GaAu2Mn (Fm-3m), with the lattice vectors of MnRh2Ga | r²SCAN | density of states within about 0.2 eV of the Fermi level: 0.315 states/eV per atom | mean Fermi velocity: 9.447 10⁵ m/s | spin polarisation near the Fermi level: -20.93 % | shear modulus (Hill average): 37.83 GPa | elastic constant C12: 288.7 GPa | elastic constant C44: 110.8 GPa
AuCN (gold(I) cyanide) (P6mm) | r2SCAN+D3(BJ) | onset of strong absorption (10 per μm): 1.922 eV | reflectance at 589 nm: 23.47 % | refractive index at 589 nm: 2.763 | extinction coefficient at 589 nm: 0.531 | refractive index at 193 nm: 2.172 | extinction coefficient at 193 nm: 1.151
Mn7SrO12 (Im-3) | PBEsol | lattice constant a: 7.358 Å | density: 5.538 g/cm³ | mean distance to the nearest neighbour: 1.965 Å
C18H18Br2N2O2 (P-1), at p = 2 GPa | rVV10 (remark: doubtful) | electron effective mass: 3.64 electron masses
Hf7Mo (I4/mmm), on the lattice of Ta7Mo | vdW-DF-C09 | density of states within about 0.2 eV of the Fermi level: 1.242 states/eV per atom
SnZnBr6 (R-3) | BLYP | lowest optical phonon at the zone centre (negative if imaginary): 21.97 cm⁻¹
Co2FeTa2 (Immm) | EAM (force field) (remark: doubtful: it relaxed to a cell whose proportions differ from the given one's by over 8%) | volume: 13.7 Å³ per atom
C5Cl2BrI2N (P2_1/c) | HSE06+D3(BJ) (remark: doubtful) | hole mass (harmonic mean over directions): 2.183 m_e